Calculated properties

[PBEsol] spinel magnesium cobaltite, Fd-3m input geometry (remark: doubtful: it includes the strain energy of another functional's geometry): energy relative to the Pmmn structure = -61.48 meV/atom
[r2SCAN+rVV10] HfZrO₄ (HZO) (P2₁/c) (remark: doubtful: it includes the strain energy of another functional's geometry): energy relative to the Pmmn structure = 28.44 meV/atom
[SevenNet-0 (machine-learned potential)] Ta₂O₅ (tantalum pentoxide) (I4/mmm): energy relative to the Pmmn structure = 104.4 meV/atom